KCuS (Pnma), (001) surface, film thickness 15.5 Å
functional: r2SCAN+D3(BJ)-ATM
E_vac − E_VBM: 3.6 eV

Mn3Au4 (I4/mmm), (110) surface, film thickness 11.7 Å
functional: AM05
remark: not the ground state
average DOS within approximately ±0.2 eV of the Fermi level: 0.619 states/eV per atom
spin polarisation in the vicinity of the Fermi level: -44.87 %
largest local spin magnetic moment μ_spin: 4.156 μB

La2PdCu (Amm2), (010) surface, 7.9 Å film
functional: PBEsol
γ_surf: 1.1 J m⁻²

Ti2CrZn (P4/mmm), (110) surface, 8.7 Å film
functional: r2SCAN
γ_surf: 2.3 J m⁻²

Zr3Ni2Si4 (C2/m), (110) surface, film thickness 10.8 Å
functional: SevenNet-l3i5 (machine-learned potential)
γ_surf: 1.7 J m⁻²

Ti3AuH3 (Pm-3n), point defect Ga_Au, 1 out of 4
functional: SG4
substitution energy: 0.1 eV

La3Rh18Ga2Si10 (C2), well-separated dopants
functional: r2SCAN
average DOS within approximately ±0.4 eV of the Fermi level: 0.362 states/eV per atom
binding energy E_b of the defect pair (negative for attraction): 0.050 eV

Nb2O5 (P-1), point defect Co_Nb, 1 out of 8
functional: optB88-vdW
remark: doubtful: it includes the strain energy of another functional's geometry
substitution energy: 8.9 eV

stannite Cu2HgGeS4 (I-42m)
functional: r2SCAN
formation energy: -0.4 eV per atom

CsCoF3 (P6_3/mmc), (11-20) surface, film thickness 12.5 Å
functional: HSE06
remark: doubtful: the run may have ended in a false, metastable or unconverged electronic or spin state
calculated bandgap: 4.1 eV

Ti4MoCu3 (P4/mmm)
functional: vdW-DF
average DOS within approximately ±0.4 eV of the Fermi level: 1.046 states/eV per atom
spin polarisation in the vicinity of the Fermi level: 3.31 %
largest local spin magnetic moment μ_spin: 0.735 μB

CaRuFeP2 (I-4m2), point defect Se_P, 1 out of 10
functional: r2SCAN
average DOS within approximately ±0.4 eV of the Fermi level: 0.407 states/eV per atom

In3Ga2AlN6 (P2), O substituting for N (next to 2 Ga and 2 In), 1 in 12
functional: HSE06
calculated largest gap near E_F: 1.409 eV
calculated energy of the lowest unoccupied state relative to the highest occupied state: 0.000 eV

Pt2CuAl (Pmmm), point defect Zn_Cu, 1 out of 8
functional: r2SCAN
lattice constant a: 2.847 Å
b-axis length: 3.424 Å
c-axis lattice parameter: 5.661 Å
mean dopant–neighbour distance over the 12 closest atoms: 2.719 Å
per-atom volume change ΔV/V_0: 0.352 %

Co8Pt3 (C2/m)
functional: r2SCAN
net magnetization: 1.5 μB per atom

Mg3IrAu2 (P4/mmm), (110) surface, film thickness 11.0 Å
functional: HSE06
calculated bandgap: 0.0 eV